Calculated properties

isolated system of one neutral neon atom and one neutral chlorine atom, lowest-lying state found, taken as positive with the positive pole at Cl / scalar-relativistic r2SCAN / dipole moment μ at an interatomic distance of 0.9 Å -1.84 D / dipole moment μ at an interatomic distance of 1 Å -1.74 D / dipole moment μ at an interatomic distance of 1.1 Å -1.89 D / dipole moment μ at an interatomic distance of 1.2 Å -2.39 D / dipole moment μ at an interatomic distance of 1.3 Å -2.94 D / dipole moment μ at an interatomic distance of 1.4 Å -2.94 D